{"compound": "elemental silicon", "system": "S–vacancy pair, M_tot = 1 μ_B at q = +1, M_tot = 0 μ_B at q = 0", "method": "r2SCAN meta-GGA", "remark": "the spin is unsure; a lower electronic state was found; the carrier changes its orbital on the way; such barriers missed their lab check, and real ones can be far lower", "nonradiative electron capture barrier in the Marcus approximation, charge state +1 before capture [eV]": 0.03, "E_b (Marcus), hole capture, q = 0 [eV]": 0.02}